DFT results

PET-OMAD-S (machine-learned potential) predicts that RbLiTa2O6 (space group Pmm2, No. 25) ([100] axis strained uniaxially by +2%) has a cell volume per atom of 12.9 A^3/atom.